compound	case	functional	remark	nuclear quadrupole coupling constant C_Q of ¹⁷O [MHz]
underdense amorphous InGaZnO4 of density 5.53 g/cm³	O atom (bonded to 1 In and 2 Ga at 1.84 to 2.09 Å), no defects, quench #6	r2SCAN with semicore states	such values missed their lab check; a learned potential made the glass	5.65